Calculated properties

pristine (101) facet of anatase TiO$_2$, surface Ti atom (bonded to 5 O, and to O of the adsorbate; 0.7 Å below the adsorbate-free surface's top heavy atom) beside intact adsorbed acetic acid, surface coverage 0.86 nm⁻² | HSE06 ΔSCF on r2SCAN+rVV10 geometries (remark: less sure for a transition metal in a compound) | ΔBE(Ti 2p3/2) vs. the substrate peak: 0.15 eV